DFT results

Ba₃In₂Se₆ [I4/mmm] by vdW-DF-C09 => formation energy from the elements -1.4 eV per atom
Zr2Sn [I4/mmm] by r²SCAN => formation energy from the elements -0.5 eV per atom
Ga₅N₄Sb [R3m] by PET-MAD-S 1.6 (machine-learned potential) => formation energy from the elements -0.4 eV per atom
Zr₂TiTaS₈ [P3̄m1] by r²SCAN+D3(BJ) => formation energy from the elements -1.6 eV per atom